With LDA, we obtain for low quartz (silica) (remark: doubtful) an orientationally averaged effective hole mass (harmonic average) of 3.158 m0. With PBE, we obtain for the (10-10) surface of PtBi2 in P31m (5.8 Å film) an electron work function of 4.22 eV. Calculations on CuLi2S4V in No. 111 with PBEsol yield a VRH shear modulus G of 8.57 GPa, a Young's modulus E in the Hill approximation of 22.26 GPa, a frequency of the highest optical mode at Γ in the computed cell of 495.8 cm⁻¹, a ν_H of 0.298, a v_L (polycrystal) of 3.615 km s⁻¹ and a transverse sound velocity v_t of the polycrystalline aggregate of 1.938 km s⁻¹. Calculations on ordered PbSe0.6Te0.4 in No. 12 with PBEsol yield an atomic volume of 30.2 A^3/atom.